ZrV(PO4)2 (space group C2/m) by r²SCAN+U -> elastic stiffness C46 9.6 GPa
SrCu2Al5 (space group Immm, orthorhombic) by r2SCAN meta-GGA -> elastic stiffness C11 168 GPa, elastic stiffness C12 49.7 GPa, elastic stiffness C13 28.6 GPa, elastic stiffness C22 174 GPa, elastic stiffness C23 41.9 GPa, elastic stiffness C33 160 GPa
NiFeTa4O12 (space group Cmmm, orthorhombic) by r²SCAN+U -> elastic stiffness C11 421 GPa, elastic stiffness C12 29.2 GPa, elastic stiffness C13 148 GPa, elastic stiffness C22 411 GPa, elastic stiffness C23 159 GPa, elastic stiffness C33 381 GPa
La4Se7S (space group P1) by r²SCAN+rVV10 -> elastic stiffness C11 110 GPa, elastic stiffness C12 49.8 GPa, elastic stiffness C13 44.8 GPa, elastic stiffness C22 118 GPa, elastic stiffness C23 37.2 GPa, elastic stiffness C33 136 GPa
AgSn2SbSe4 (space group P2/m, monoclinic) by r²SCAN+rVV10 -> elastic stiffness C44 34.4 GPa, elastic stiffness C55 34.4 GPa, elastic stiffness C66 27.6 GPa, elastic stiffness C15 -18.6 GPa, elastic stiffness C25 13.4 GPa, elastic stiffness C35 -4.5 GPa
Nb2CuC (space group P63/mmc, hexagonal) by r2SCAN meta-GGA -> elastic stiffness C11 308 GPa, elastic stiffness C12 169 GPa, elastic stiffness C13 126 GPa, elastic stiffness C33 263 GPa, elastic stiffness C44 26.8 GPa
Cd5(BO3)3Cl (space group Cm, monoclinic) by r2SCAN meta-GGA -> elastic stiffness C44 22.9 GPa, elastic stiffness C55 31.2 GPa, elastic stiffness C66 42.1 GPa, elastic stiffness C15 15.6 GPa, elastic stiffness C25 9.0 GPa, elastic stiffness C35 5.8 GPa
CrB-type HfAl by r2SCAN meta-GGA -> elastic stiffness C11 190 GPa, elastic stiffness C12 69.5 GPa, elastic stiffness C13 103 GPa, elastic stiffness C22 252 GPa, elastic stiffness C23 56.5 GPa, elastic stiffness C33 221 GPa